Calculated properties

Task: estimate the r2SCAN meta-GGA result for Ag substituted at the W position in non-crystalline W₃₆Si₁₄N₅₀ (mean over sites) (remark: not checked against measurements; a learned potential made the glass; some hops differ from the host atom's; only 2 sites gave a value; sites were chosen for an easy hop of the host's atom).
Answer: E_b(solute–V_W), neighbouring pair, positive for attraction 0.68 eV

Q: What does PBEsol ΔSCF on r²SCAN+rVV10 geometries give for a C atom (bonded to 3 H and Si; one of 3 alike) of intact adsorbed trimethyl(pyrrolidino)silane on amorphous SiO₂ after drying, with 1.4 free OH/nm² and exposed, strained Si centers (coverage 0.69 per nm²) (remark: not checked against measurements; one small patch, and a learned potential made the glass; the surface is metastable, as it has a lower form)?
A: The core-level C 1s binding-energy shift (relative to C bonded to 3 H and Si in gaseous SiMe3(NC4H8)) is 0.82 eV.

Task: estimate the ωB97M-V//r²SCAN+rVV10 result for the reaction O-H* + MoO2Cl2 → O-MoOCl2(OH)* on hydroxylated monoclinic ZrO2(-111), with 4.5 bridging OH per nm² (1.33 nm² cell) (remark: r2SCAN+rVV10 missed its lab check on barriers; includes a rearrangement of the surface).
Answer: E_a from the adsorbed state 1.46 eV

Task: estimate the ωB97M-V//r²SCAN+rVV10 result for the reaction O-H* + HfCp(NMe2)3 → O-Hf(C5H5)(NMe2)2* + HNMe2 (HfCp(NMe2)3 = (cyclopentadienyl)tris(dimethylamido)hafnium) at a full inhibitor layer of pyrrole (bound by pyrrole + OH* → C4H4N* + H2O; 3.3 per nm²), less one molecule per cell, on OH-terminated amorphous HfO₂ (6.7 OH nm⁻²) (1.19 nm² cell) (remark: not checked against measurements; one patch of a glass that a learned potential made; the separated products may be too high).
Answer: ΔE_r for non-interacting reactants going to non-interacting products -1.32 eV

Q: What does r²SCAN+rVV10 give for t-phase HfO₂ (P42/nmc) with 12.5% Gd (cation-site basis) and 3.12% compensating O vacancies (O-site basis) (clamped to the polar phase's (111) plane at +2% biaxial strain, in its own lowest orientation, one quasi-random Hf28Gd4O62 cell) (remark: this method missed its lab check; the tetragonal cell is distorted, and is tetragonal only on average)?
A: The mean static dielectric constant at fixed strain is 32.4, the static permittivity normal to the film at fixed strain, with its fourfold axis at about 55° to the film's normal is 25.3, the smallest principal component of the clamped static dielectric tensor is 24.4, the ε_2^S (static, ε_1^S ≤ ε_2^S ≤ ε_3^S, principal values) is 31.5 and the highest principal component of the static clamped-strain permittivity is 41.3.

Q: What does r²SCAN ΔSCF give for the boron–nitrogen complex (B_C–N_C) in 4H-SiC (4H polytype, charge 0, on the C site with 4 Si at 1.89 Å and the C site with 4 Si at 1.88 to 1.90 Å, atom: B with 4 Si at 1.89 to 1.93 Å, part of the defect) (remark: such values missed their lab check, which had only other elements)?
A: The B 1s core-level shift with respect to B_Si in the -1 charge state is -3.46 eV, the initial-state term of ΔE_B(B 1s) (reference: B on the Si site, defect charge -1) is -3.25 eV and the B 1s XPS shift due to final-state effects (referenced to boron substituting for silicon in the -1 charge state) is -0.21 eV.

Task: estimate the r²SCAN+rVV10 result for a freestanding ZrO₂ membrane with (1̄11) faces and 6 cation layers, derived from the monoclinic P21/c polymorph (bare, doped with 1 La for Zr and 1 interstitial H per 44 Å² cell, dopants in the outermost cation layer) (remark: not checked against measurements; the k-mesh can miss a band edge).
Answer: IE (dopant-side face) 5.67 eV, ionization energy at the surface far from the dopants 6.85 eV, χ (dopant-side surface) 1.79 eV, depth of the conduction band minimum below the vacuum level of the far face 2.97 eV and calculated bandgap energy (counting any surface states) 3.88 eV

Task: estimate the rev-vdW-DF2 on r²SCAN+rVV10 geometries result for the reaction Si-C + H2 → Si-H + H-C of one molecule with one Si-C bond in hydrogenated amorphous silicon carbide (SiC:H) with 42% H (modelled as Si40C44H60) (at one 1.94 Å bond picked for a low transition state, with the attacked Si bonded to 3 C and 1 Si, and the leaving C to 1 H and 3 Si at angles of 105°, 111° and 112° to the bond) (remark: the same calculation in r2SCAN+rVV10 missed its lab check on reaction energies; the glass is a bond-switching model).
Answer: energy of reaction from the separated gas molecule and glass, negative when energetically favored 0.02 eV

Task: estimate the HSE06+rVV10 on r²SCAN+rVV10 geometries result for Cs single atom on defective free-standing 1H-MoS₂ monolayer with a seven-atom vacancy (1 Mo + its 6 S neighbours) (remark: not checked against measurements; the empty opening is metastable; assumes that the spin changes freely).
Answer: barrier to cross the sheet from its landing position 1.79 eV

Task: estimate the harmonic transition-state theory on optB88-vdW//rev-vdW-DF2 result for the reaction CH3CHC(O)CHCHCHC* + O* → CH3CHC(O)CCHCHC* + OH* on Ir(111) (remark: the same calculation in rev-vdW-DF2 missed its lab check on barriers).
Answer: base-10 logarithm of the per-site forward rate constant in s⁻¹ at 200 °C and unit coverages 2.1, base-10 logarithm of the per-site forward rate constant in s⁻¹ at 300 °C and unit coverages 4.1, base-10 logarithm of the per-site forward rate constant in s⁻¹ at 400 °C and unit coverages 5.5 and log10 of the backward rate constant in site⁻¹ s⁻¹ at 300 °C and unit coverages 7.3

Q: What does optB88-vdW//rev-vdW-DF2 give for dissociation of adsorbed SiF₂CH₃ into SiFCH₃* and F* on Si-terminated C54 TiSi₂(111) (remark: not checked against measurements)?
A: The reaction energy for separately adsorbed reactants and products is 0.30 eV.

Task: estimate the r²SCAN+rVV10 result for one Ru atom on free-standing pristine monolayer h-BN, at 6% biaxial tension (where it lands).
Answer: q_Bader(Ru) 0.28 e, m_Hirshfeld(Ru) 1.85 μB, net spin moment 2 μB, minimum Ru–B distance 2.27 Å and minimum Ru–N distance 2.34 Å

Q: What does r2SCAN meta-GGA give for wz-GaN with a cation-site Sc concentration of 50% ((0001) film at -1% biaxial strain, one quasi-random Ga24Sc24N48 cell) (remark: the same calculation in r2SCAN+rVV10 missed its lab check)?
A: The optical dielectric constant normal to the c-axis is 5.82 and the ε_∞ parallel to c is 6.05.

Q: What does PBE0-D3(BJ)/SMD//B3LYP-D4 give for aqueous-phase HF₂⁻-induced Zn–O cleavage of Zn(OH)(H₂O)₂–OSn(OH)₃ (a cluster representing an oxide of In, Ga, Zn or Sn, such as IGZO or ITO) (3 further explicit waters, etchant at 1 mol/L, a path on which the metal first binds the new group) (remark: this method missed its lab check; the change with temperature is unreliable; the metal has fewer neighbors than in many solids, so may react far more easily than its film; the metal may hold too few waters; ωB97M-V's barriers on metals are below measured ones; forms with a further bridge, which can be much lower, were left out)?
A: The lg(k/s⁻¹) per bond from Eyring theory at 80 °C and c(etchant) = 1 mol/L is 6.9.

Task: estimate the LC-ωPBE-D3(BJ)/SMD//B3LYP-D4 result for OH⁻ attack on a Si(CH₃)(OH)₂-NHSiH₃ cluster representing SiCN with Si–N bond rupture in aqueous medium (3 further explicit waters, etchant at 1 mol/L, associative path) (remark: this method missed its lab check; ωB97M-V's Si-N barriers are far below those from measured etch rates).
Answer: free energy of activation ΔG_act (25 °C, max. rise from reactants or any prior minimum) 71.9 kJ mol⁻¹ and lg(k/s⁻¹) per bond from Eyring theory at 25 °C and c(etchant) = 1 mol/L 0.2

Q: What does r²SCAN+rVV10 give for Pb single atom on free-standing graphene with a V_C defect whose 3 nearest-neighbour atoms are substituted by N (where it lands) (remark: this method missed its lab check)?
A: The perpendicular distance from the mid-plane of the sheet is 1.76 Å.